Calculated properties

* KZrSe2F (space group P21/m): r2SCAN+rVV10 volume 25 A^3/atom
* Ba2Rh5Ga4 (space group Fmmm): r2SCAN (remark: metallic, and in good metals electrons carry most of the heat) bulk modulus divided by modulus of rigidity 2.43, longitudinal speed of sound 4.30 km/s, shear-wave speed c<sub>s</sub> 2.22 km/s, mean sound velocity v<sub>m</sub> 2.48 km/s, T<sub>D</sub> 273 K, minimum lattice thermal conductivity 0.66 W/m-K
* YPoBr (space group Pmmn): r2SCAN+rVV10 hole effective mass along the a axis 0.20 m₀, effective hole mass parallel to b 0.51 m₀, effective hole mass along the crystallographic c axis 8.2 m₀
* ScIrPt<sub>2</sub> (space group P4/mmm, #123): r2SCAN computed band gap 0.0 eV